Formula  Space group  System  Method  Surface energy [J/m²]
Ca2LaMoO5N (110)  Cmc21  -  r²SCAN  0.54
BiCo2SbS2 (10-2)  P21  spin-unpolarized  r2SCAN+rVV10  1.19